Calculated properties

We ran PBEsol on Hf2ZrSnO8 (Pmm2) and found that its volume is 11 Å³/atom.
We ran PBEsol on CaTaO3 (Pm-3m) (-1.5% uniaxial strain along [110]) and found that its volume is 13 Å³/atom.
We ran PBEsol on anti-K2NiF4-type Ca4Bi2O (-3% uniaxial strain along [001]) and found that its mean transverse strain is 0.673 %.
We ran MACE-MPA-0 (machine-learned potential) on VNbCSi (R3m) and found that its elastic constant C44 is 60.34 GPa, its Poisson's ratio (Hill average) is 0.334, its longitudinal speed of sound in a polycrystal is 6.709 km/s, its transverse speed of sound in a polycrystal is 3.352 km/s and its elastic Debye temperature is 475.4 K.
We ran PET-OMat-S (machine-learned potential) on Ge3Si13 (Pm) (-1.5% biaxial strain in the (001) plane) and found that its volume is 20 Å³/atom.
When H4CoO2BrCl (Cm) (spins alternating (001) planes) is calculated with PBE, the net moment is 0.0 μB/atom.
We ran HSE06@PBE on GeSi2N4 (P2_1/m) (at 10 GPa) and found that its calculated band gap is 5.6 eV.
We ran PBE on Ti2AlS4 (Fd-3m) (at 9 GPa) and found that its density of states within about 0.4 eV of the Fermi level is 0.631 states/eV per atom.